DFT results

Compound, Space group, Case, Functional, Result
Pd7Te, Fm-3m, "v_{Te}^{0} defect, 32-atom simulation cell", HSE12s, density of electronic states g(E) within roughly 0.4 eV on either side of the Fermi level 1.019 states/eV per atom
K2CdGeO4, I-4, "(100) surface, 11.8 Å film", DFT-r2SCAN, mean distance to the closest neighbouring atom 2.026 Å; slab thickness between the outermost nuclei 10.33 Å; shortest interatomic contact 1.703 Å